formula; space group; system; functional; valence band maximum below the vacuum level [eV]
chalcopyrite CdGeAs2; I-42d; (110) surface, 4.2 Å film; HSE06+D3(BJ); 5.7
InGaNSb; No. 156; (11-20) face, 7.7 Å film; RPBE+D3; 4.4
Li2MgPb; No. 194; (0001) face, 4.3 Å film; PBEsol; 2.8
chalcopyrite AgInSe2; I-42d; (110) surface, 8.6 Å film; PBEsol; 5.6
clinoenstatite-type MgGeO3; -; (001) face, 10.3 Å film; PBE+D3(BJ); 6.5
Si5C; No. 119; (100) face, 5.3 Å film, hydrogen-capped; PBEsol; 4.1
SnGeS4; P2/m; sheet, 2 layers; r2SCAN+rVV10; 6.8
chalcopyrite ZnSiP2; No. 122; (110) face, 5.7 Å film; PBEsol; 5.5